Simulation summary

At the DFT-PBEsol level, Zn solute at the (101̄1)[12̄10] symmetrical tilt grain boundary in hcp Ru (one solute atom per 0.66 nm²) (remark: the same calculation in r2SCAN missed its lab check) shows a segregation energy at the most stable site, relative to a substitutional site in bulk Ru (negative = favorable segregation) of -0.56 eV.